| Formula | Case | Theory | r(O···H) of the scissile bond in the transition structure [Å] | Magnitude of the TS imaginary frequency with the slab atoms held fixed [cm⁻¹] | net Bader charge of the adsorbate at the transition state [e] | ZPE correction to E_a,fwd [eV] |
|---|---|---|---|---|---|---|
| surface reaction H2O(ads) → OH(ads) + H(ads) on Cp-covered Ru(10-15) (1.8 Cp nm⁻²) | 1.69 nm² surface supercell | rev-vdW-DF2 | 1.42 | 1165 | -0.37 | -0.20 |
| CH3CH2OH(ads) → CH3CH2O(ads) + H(ads) on Ir(111) at a CH2CHCH2 precoverage of 2.9 nm⁻² | 1.03 nm² surface supercell | rev-vdW-DF2 | 1.43 | 930 | -0.23 | -0.18 |